Computed values

Task: estimate the PBE result for lead tin selenide (PbSnSe₂) (R3̄m, no. 166).
Answer: volume 28.9 Å³/atom

Task: estimate the LDA result for wurtzite GaP.
Answer: lowest optical phonon at the zone centre (negative if imaginary) 74.04 cm⁻¹

Task: estimate the PBEsol result for lithium nickel aluminum oxide (Li₂NiAlO₄) (C2/m, no. 12) (under biaxial strain of +1.5% in the (001) plane).
Answer: volume 8.3 Å³/atom

Q: What does BLYP give for barium tin zirconium oxide (BaSnZr₂O₆) (Amm2, no. 38)?
A: The volume is 15.7 Å³/atom.